{"formula": "clean Si(001)-(2×1) terraces separated by rebonded SB steps", "case": "reaction SiHCl3(g) → SiCl3* + H* (dissociative adsorption) at the two atoms of the upper terrace's last dimer (bare Si and bare Si), surface cell area 4.73 nm²", "xc": "r2SCAN+rVV10", "remark": "this method missed its lab check on barriers; the steps were kept buckled, though a level form with spins is lower in some methods", "activation barrier from the adsorbed state [eV]": 0.47, "relative energy of the transition state (zero = separated reactants) [eV]": 0.03, "activation energy for the back reaction [eV]": 2.36, "overall reaction barrier, maximum energy rise from any state to a subsequent state [eV]": 0.47}
{"formula": "amorphous SiO₂ with a methylated surface, used as a model of SiOCH, having 2.8 Si-CH₃ and 1.4 OH per square nanometer", "case": "reaction O-H* + Ta(NtBu)(NMe2)3 → O-Ta(NHtBu)(NMe2)3* (Ta(NtBu)(NMe2)3 = (tert-butylimido)tris(dimethylamido)tantalum), 1.45 nm² surface unit cell", "xc": "r2SCAN+rVV10", "remark": "this method missed its lab check on barriers; one patch of a glass that a learned potential made; the slab may have a lower form", "E_a from the adsorbed state [eV]": 0.29, "ΔE_TS (vs. separated reactants) [eV]": -0.80}